First-principles data

Calculations on an O atom (bonded to 2 Ga and 2 Zn; to 2 Ga and 1 Zn without the defect; 2.56 Å from the defect) at an O vacancy holding one H (charge -1; as H on metal; the missing O was bonded to 1 In and 2 Ga; nearest metals Ga at 1.7 Å, Ga at 1.8 Å, In at 2.5 Å, Ga at 3.4 Å and Zn at 3.4 Å) in a-InGaZnO4 obtained at a quenching rate of 270 K ps⁻¹ with LAK on r2SCAN geometries (remark: such values missed their lab check; a learned potential made the glass; metals trap two of the electrons, and in HSE06 such forms are almost never as stable as charge +1; includes a lasting rearrangement of the glass) yield a C_Q(¹⁷O) of 3.24 MHz.

Calculations on the Ge_Si-F_i associate in α-quartz SiO2 (charge 0, spin 1/2, about C1 symmetry, nucleus: Si with 4 O at 1.61 to 1.62 Å, 4.29 Å from the atom with the most spin) with PBEsol on HSE06 geometries (remark: HSE06, which gave the structure, may spread the hole too far; the isotropic part lacks core polarization) yield an isotropic part of the ²⁹Si hyperfine tensor of 1.04 MHz and a b(²⁹Si) (A∥ = a + 2b) of -0.12 MHz.

With r2SCAN+rVV10, we obtain for the band of the Ru-O stretch of O bonded to Mo and Ru (one mode per cell) at the reacting site after the step MoO2Cl2 → MoOCl2* + O* on bare Ru(0001) surface (in-plane cell area of 1.0 nm²) (remark: the product may have lower forms) a mean bond length ⟨r⟩ of the stretching bonds of 2.109 Å, a Cartesian force constant of the bonded pair projected onto the bond axis of 5.2 eV/Å² and a band composition (share of the assigned motion) of 60 %.